Calculated properties

- white tin (Sn), +6.75% [110]/[001] shear strain: GFN1-xTB (tight binding) strain-induced change in total energy -3.469 meV per atom, shear stress -0.851 GPa
- Cu5Ge in R32, uniaxial [11-20] strain of +1.5%, laterally clamped: PET-OMat-S (machine-learned potential) strain-induced change in total energy 1.356 meV per atom, uniaxial stress (tension positive) 2.275 GPa
- Sc5SnTe4 in I4/m: PBEsol average volume per atom 24.6 Å³/atom
- Cu6Sn in R-3m: PBEsol formation energy from the elements 0.04 eV/atom
- Ce2Cu2AlGa5 in Amm2: PBEsol formation energy from the elements -0.46 eV/atom
- CuNi2IO6 in R3: HSE06 (remark: doubtful) computed bandgap energy 0.00 eV
- ScCo2Al5 in I4/mmm: PBEsol volumetric mass density 4.335 g/cm^3, average nearest-neighbor distance 2.482 angstrom, lattice parameter a 3.954 angstrom, lattice constant c 14.59 angstrom, average distance from the Sc site to its 12 nearest neighbors 2.897 angstrom
- K3Rb3H4F2 in C2: PBEsol m_h* (harmonic average over directions) 1.375 m0, isotropic shear modulus μ (Hill approximation) 11.62 GPa, isotropic Young's modulus in the Voigt–Reuss–Hill (VRH) scheme 28.49 GPa, Poisson's ratio (Hill) 0.226, polycrystalline longitudinal sound velocity 3.589 km/s
- Sc3Zn4Si2 in P-62m: r²SCAN density of states N(E) averaged over approximately E_F ± 0.2 eV 0.343 states/eV per atom, isotropic shear modulus μ (Hill approximation) 78.19 GPa, isotropic Young's modulus in the Voigt–Reuss–Hill (VRH) scheme 186.9 GPa, elastic constant C11 192.3 GPa, elastic constant C12 46.44 GPa, elastic constant C13 64.11 GPa
- CrVZrN3 in P3m1, +0.75% biaxial strain in the (0001) plane: OFR2 (remark: doubtful) net spin moment 0.21 μB/atom
- TaPd in P4/nmm, uniaxial [100] strain of +2%, laterally clamped: PBEsol computed bandgap energy 0.00 eV
- Sn2Cd3Se4Te in Imm2: r²SCAN m_h* (harmonic average over directions) 0.691 m0
- Mg2HfPb in P4/mmm: WC density of states N(E) averaged over approximately E_F ± 0.2 eV 0.463 states/eV per atom, mean Fermi velocity ⟨v_F⟩ 5.936 10⁵ m/s
- MnP-type MoAs, +4.5% [001]/[010] shear strain: WC density of states N(E) averaged over approximately E_F ± 0.2 eV 0.607 states/eV per atom
- InGa3AlSb5 in Cm, +1.5% uniaxial deformation along [1-100]: LDA computed bandgap energy 0.00 eV
- Hf2BAs in Cmcm: HSE06 minimum optical phonon frequency ω_min at the Γ point (imaginary modes negative) 65.25 cm⁻¹